Calculations on TiTaNbCo9 (space group Amm2) with SevenNet-0 (machine-learned potential) yield a ΔEf of -0.23 eV per atom.